Calculated properties

Calculations on hexagonal Li5N3Ni3 (space group P-62m) (r2SCAN-optimized geometry) with LAK + Boltzmann transport with a constant mean free path (remark: the same calculation in r2SCAN missed its lab check; so anisotropic that a polycrystal's value can lie far from the mean; numerically unsure, as it hardly conducts in one direction) yield a 1/(e·abs(mean RH)) at 295 K of 1.18 ×10²² cm⁻³. Calculations on layered Y-doped Pca2₁ HfO2, Y on 6.25% of cation sites filling adjacent cation planes ⊥ b in turn, with compensating vacancies on 1.56% of O sites (stress-free Hf30Y2O63 supercell, uniform polarization switching with interchange of the polar and nonpolar layers) with r2SCAN+rVV10 (remark: another path to the same state is lower) yield a volume per cation at the transition state of 35.64 Å3 and a theoretical band gap Eg (at the transition state) of 3.9 eV. With HSE, we obtain for V_O + S near the interface of a-Al2O3 on a-InGaZnO4 (in the amorphous InGaZnO4, 0.7 Å away from interface 2) (remark: one site in one model) a net spin magnetic moment in charge state +2 of 0.00 μ_B, a shortest interatomic distance from the S atom to a bonded neighbour, O, charge state +2 of 1.602 Å and a partial charge of the sulfur atom from intrinsic atomic orbitals, charge state +2 of 0.41 e. Calculations on a Mo interstitial defect (Mo_i) in zinc-blende CSi with r²SCAN yield a net atomic charge of Mo from Bader analysis, defect charge state +4 of 0.85 e, a net atomic charge of Mo from Bader analysis, defect charge state +3 of 0.61 e, a net atomic charge of Mo from Bader analysis, defect charge state +1 of -0.01 e and a net atomic charge of Mo from Bader analysis, defect charge state 0 of -0.42 e. With PBE0-D3(BJ)/SMD//B3LYP-D4, we obtain for Hf(OH)3–OHf(OH)3 + H3O⁺(aq) (Hf–O acid hydrolysis, HfO2 cluster model) (explicit solvation by 3 extra waters, 1 molar etchant, hydrolytic mechanism) (remark: this method missed its lab check; the metal has fewer neighbors than in many solids, so may react far more easily than its film; the metal may hold too few waters; ωB97M-V's barriers on metals are below measured ones; forms with a further bridge, which can be much lower, were left out) a Δ‡G at 25 °C (greatest increase from the reactants or any preceding local minimum) of 60.2 kJ/mol and a log10 of the Eyring rate constant per bond (s⁻¹) at 25 °C and 1 M etchant of 2.3. Calculations on gaseous OsOCl2 (name: dichlorooxoosmium) with B2GP-PLYP-D3(BJ)//ωB97X-D3(BJ) (remark: not checked against measurements) yield a vertical ionization potential of 9.19 eV, an ionization energy (adiabatic) of 9.10 eV, an electron affinity at the fixed neutral geometry of 1.90 eV, an adiabatic EA of 2.26 eV and a vertical photodetachment energy of the anion of 2.46 eV. With r2SCAN-D4//ωB97X-D3(BJ), we obtain for the gas-phase dissociative electron attachment e⁻ + MgCp(SMe) → Mg(SMe)⁻ + Cp (remark: not checked against measurements) a minimum energy thermochemically required for the reaction at 0 K of 2.19 eV. Calculations on the reaction Cl(g) → Cl(surface) on Cl/Mo(100) with 2.5 Cl atoms nm⁻² adsorbed on the originally clean surface (in-plane supercell area: 0.79 nm2) with r2SCAN+rVV10 (remark: this method missed its lab check; r2SCAN+rVV10's magnetism here may be an artefact) yield an average reaction energy from zero to this coverage of -4.79 eV. Calculations on the reaction BC* → B* + C* on Si-terminated tetragonal WSi2(112) with harmonic transition-state theory on optB88-vdW//rev-vdW-DF2 (remark: the same calculation in rev-vdW-DF2 missed its lab check on barriers; an adsorbed atom has sunk below the surface; the surface itself rearranges) yield a log10 of the reverse rate constant in s⁻¹ at 300 °C, per site at unit coverages of 5.1. Calculations on the Se–Ir pair (neutral atoms, isolated) (lowest state found, impact parameter b = 0, vs. Ecm) with scalar-relativistic ωB97M-V (remark: not checked against measurements; lacks spin-orbit coupling, which matters here) yield a r_min at 1 eV of 1.750 Å, a r_min at 3 eV of 1.691 Å, a r_min at 10 eV of 1.563 Å, a r_min at 30 eV of 1.387 Å and a r_min at 100 eV of 1.151 Å. Calculations on the gas-phase reaction MgCp(SMe) → MgCp + SMe with a collision-limit estimate on r2SCAN-D4//PBE0-D3(BJ) (remark: not checked against measurements) yield a log10(k∞,max/s⁻¹) at 200 °C of -16.2, a log10(k∞,max/s⁻¹) at 300 °C of -10.3 and a log10(k∞,max/s⁻¹) at 400 °C of -6.2. With RPBE + harmonic transition-state theory on rescaled rev-vdW-DF2 geometries and vibrations, we obtain for N in-diffusion at Al/Sc-terminated Al3Sc(111) (4.6 nitrogen adatoms per square nanometer (4 per cell), all left on the surface but the most weakly bound, which moves from its best buried site no deeper than 2.15 Å to its best site 2.15 to 4.3 Å deep) (remark: not checked against measurements) a decimal logarithm of the rate constant k in reciprocal seconds at 200 °C of -1.7, a decimal logarithm of the rate constant k in reciprocal seconds at 300 °C of 0.9 and a decimal logarithm of the rate constant k in reciprocal seconds at 400 °C of 2.7. Calculations on the bimolecular gas-phase exchange ZnCl2 + Si2H6 → ZnHCl + SiH3SiH2Cl with PW6B95-D3(BJ)//ωB97X-D3(BJ) (remark: not checked against measurements) yield a H(products) − H(reactants) at 298 K of 25.9 kJ/mol. With r²SCAN, we obtain for V_O + 2 H near the a-SiO2/a-InGaZnO4 interface (in the amorphous InGaZnO4, 1.3 Å away from interface 1) (remark: one site in one model; one charge is only metastable; the glass itself may hold the carrier; the passivant doesn't stay bonded at the defect; includes a wider rearrangement of the stack; an unsure charge correction; the same calculation in HSE06 missed its lab check) a Fermi level above the amorphous InGaZnO4 VBM at which charge states +4 and +2 have equal formation energy of 1.61 eV. With LC-ωPBE-D3(BJ)/SMD//B3LYP-D4, we obtain for the aqueous cleavage of the Si-H bond of Si(GeH3)2F-H (a cluster model of SiGe) by water (3 further explicit waters, in pure water, associative path) (remark: this method missed its lab check; in ωB97M-V/SMD it lies below a neighboring minimum, so is no barrier from that side) a relative Gibbs free energy of TS1 (Si-O bond forming and 2 H transfers, 25 °C, separated reactants set to zero) of 60.1 kJ/mol. Calculations on the gas-phase reaction AlEtCl2 → AlHCl2 + C2H4 with transition-state theory on ωB97M(2)//PBE0-D3(BJ) (remark: not checked against measurements) yield a log10 k_uni (s⁻¹) in the high-pressure limit at 200 °C of -5.6, a log10 k_uni (s⁻¹) in the high-pressure limit at 300 °C of -2.4 and a log10 k_uni (s⁻¹) in the high-pressure limit at 400 °C of -0.1.